First-principles data

| Formula | Space group | System | Functional | Result |
|---|---|---|---|---|
| TiFe3Al2 | P4/mmm | - | DFT-PBEsol | near-Fermi-level density of states (DOS, window half-width ≈ 0.4 eV) 1.052 states/eV per atom; electron spin polarization in an energy window around EF -39.85 %; largest atomic spin magnetic moment 0.972 μ_B |
| AlNbCN | P3m1 | Hf substituting for Nb (next to 1 C and 4 N), 1 in 12 | optPBE-vdW | near-Fermi-level density of states (DOS, window half-width ≈ 0.4 eV) 0.178 states/eV per atom |